Computed values

DD-r2SCANH predicts that a Sb-on-Se substitution (Sb_Se) (next to 1 La, 3 Na and 2 Y) in monoclinic Na2LaYSe4 (sodium lanthanum yttrium selenide) in No. 10 (substitution level 1/16) has a net spin moment of the cell of 1 μB and a largest spin moment on one atom of 0.486 μB.
As measured, CdO (Fm-3m) has an optical gap of 2.3 eV (undoped). HSE06 gives hexagonal CdO (cadmium oxide) in No. 186 a theoretical widest gap near the Fermi level of 1.062 eV and a theoretical gap between filled and empty levels of 1.062 eV.
OFR2 gives monoclinic Ru2PN3 in No. 6 a theoretical band gap of 0.0 eV.
GFN1-xTB (tight binding) predicts that monoclinic InGa4BP6 in No. 8 has a volume of 21 Å³/atom.
PBEsol gives BaFeCoP2 in I-4m2 a volume of 17 Å³/atom.
HSE06 gives the (110) surface plane of tetragonal intermetallic Ti4Ru5Sn in No. 123 (8.7 Å slab) (remark: doubtful: it includes the strain energy of another functional's geometry) a surface energy of 2.5 J/m2.
r2SCAN gives the (110) surface of TiTa4W5 in P4/mmm (4.5 Å film) a surface energy of 3.0 J/m2.
r2SCAN+D3(BJ) predicts that monoclinic Sn2TiS4Se2 in No. 12 has an energy of formation of -0.8 eV/atom.
PBEsol+DMFT gives the (110) surface plane of tetragonal MnAlSi (manganese aluminum silicide) in No. 107 (10.6 Å slab) a theoretical band gap of 0.0 eV.
HLE17 predicts that a neutral Al antisite on the As site (Al_As) (site 5 of 7) in rhombohedral InGa4Al2As7 (indium gallium aluminum arsenide) in No. 160 (simulation box of 42 atoms) (remark: doubtful: the moment doesn't fit the electron count, so bands are partly filled on this k-mesh) has a net spin moment of the cell of 1.843 μB and a largest spin moment on one atom of 0.151 μB.
MS1 gives the (010) surface plane of monoclinic Hg2ZnSeTe2 in No. 8 (4.4 Å slab) an ionization energy of 5.3 eV.
PBEsol predicts that neutral O at an interstitial site (O_i) in tetragonal intermetallic Ba2Rh in No. 136 (24-atom host supercell, Ba-rich regime) has a defect formation energy of -4.4 eV.